First-principles data

monoclinic HfO2, Vac(O)–Vac(O) center, charge -2, on the O site with 4 Hf at 2.14 to 2.25 Å by r2SCAN (remark: such values missed their lab check; the ground state's spin is unsure) -> initial-state O 1s binding-energy shift from the perfect crystal (mean over 2 atoms 2.8 Å from the defect's centre) -0.42 eV, initial-state O 1s binding-energy shift from the perfect crystal (mean over 2 atoms 2.9 Å from the defect's centre) -0.39 eV, initial-state O 1s binding-energy shift from the perfect crystal (mean over 2 atoms 3.0 Å from the defect's centre) -0.30 eV, initial-state O 1s binding-energy shift from the perfect crystal (mean over 2 atoms 3.3 Å from the defect's centre) -0.52 eV, initial-state O 1s binding-energy shift from the perfect crystal (mean over 2 atoms 3.9 Å from the defect's centre, the lower in value of 2 sorts there) -0.58 eV, initial-state O 1s binding-energy shift from the perfect crystal (mean over 2 atoms 3.9 Å from the defect's centre, the higher in value of 2 sorts there) -0.35 eV
α-quartz SiO2 (P3221), Au(Si), charge -3 by r2SCAN (remark: such values missed their lab check) -> initial-state O 1s binding-energy shift from the perfect crystal (one atom 3.3 Å from the defect's centre) -2.47 eV, initial-state O 1s binding-energy shift from the perfect crystal (one atom 3.4 Å from the defect's centre) -2.51 eV, initial-state O 1s binding-energy shift from the perfect crystal (one atom 3.7 Å from the defect's centre) -2.51 eV